Calculated properties

Task: estimate the DFT (PBE) result for tetragonal PtNiGe (I-4m2).
Answer: V/N 15.5 Å3/atom

Q: What does DFT (PBE) give for a neutral Zr monovacancy in cubic OsZr (Pm-3m) (32-atom cell, Zr-rich growth conditions)?
A: The ΔEf is 4.50 eV.

Task: estimate the MACE-MPA-0 (machine-learned potential) result for a two-dimensional crystal of trigonal InGaO2 (P3m1) (layer count 1) (remark: doubtful: it includes the strain energy of another functional's geometry).
Answer: formation energy from the elements -1.44 eV per atom

Task: estimate the DFT (PBE) result for bcc Ta.
Answer: DOS near EF (about ±0.2 eV) 1.353 states/eV per atom and mean carrier speed at the Fermi energy 5.865 10⁵ m/s

Task: estimate the DFT (PBEsol) result for Li4Ti2SiGeO10 (P-4m2).
Answer: effective mass of electrons 2.13 m₀

Task: estimate the DFT (PBEsol) result for cubic Ag4Li3Zn (Im-3m) (remark: doubtful).
Answer: excess enthalpy over a mechanical mixture of Pm-3m AgZn and Pm-3m AgLi -30.24 meV atom⁻¹

Task: estimate the DFT (PBE) result for an O-for-N substitution in tetragonal BaCa2NSb (P4/mmm) (12.5% O-doped) (remark: doubtful).
Answer: total spin magnetic moment of the cell 0.499 μB and maximum local spin moment 0.009 μB

Q: What does rSCAN give for bcc Pb?
A: The DOS near EF (about ±0.4 eV) is 0.534 states/eV per atom.